Computed values

LuCo(CO₃)₂ (R-3) was studied in HSE06, where its magnitude of the largest Co magnetic moment within atomic spheres equals 1.88 Bohr magnetons.
Within HSE06, RbBaVF₆ (P3m1) is found to have a magnitude of the largest V magnetic moment within atomic spheres of 1.54 Bohr magnetons.
CsCoRu2O8 (R-3) was studied in HSE06, where its magnitude of the largest Co magnetic moment within atomic spheres equals 2.58 Bohr magnetons, its magnitude of the largest Ru magnetic moment within atomic spheres equals 0.60 Bohr magnetons and its magnitude of the largest O magnetic moment within atomic spheres equals 0.16 Bohr magnetons.
Within HSE06, SrCuSi₄O₁₀ (P4/ncc) is found to have a magnitude of the largest Cu magnetic moment within atomic spheres of 0.77 Bohr magnetons.
A-site-ordered perovskite SrCu₃Sn₄O₁₂ was studied in HSE06, where its magnitude of the largest Cu magnetic moment within atomic spheres equals 0.75 Bohr magnetons.
Within HSE06, Ba₃La₇Cr₇Ti₃O₃₀ (P1) is found to have a magnitude of the largest Cr magnetic moment within atomic spheres of 2.41 Bohr magnetons.
CdRuO4 (P2/c) was studied in HSE06, where its magnitude of the largest Ru magnetic moment within atomic spheres equals 0.88 Bohr magnetons and its magnitude of the largest O magnetic moment within atomic spheres equals 0.15 Bohr magnetons.
Cu(AsF6)2 (P-1) was studied in HSE06, where its magnitude of the largest Cu magnetic moment within atomic spheres equals 0.85 Bohr magnetons.